Crystal & Space group & Case & Method & RPBE energy relative to the lower-energy structure reported for its trial [meV/atom] \\
\hline
orthorhombic WB & Pnma, orthorhombic & compare: structure & RPBE against the same structure & 28 \\